| compound | symmetry | case | theory | V/N [Å³ per atom] |
|---|---|---|---|---|
| BiNaSe2 | P3m1, trigonal | - | DFT-r2SCAN | 33.4 |
| SnTiO4 | Cmmm, orthorhombic | 1 + 1 superlattice | PBEsol+U | 11.4 |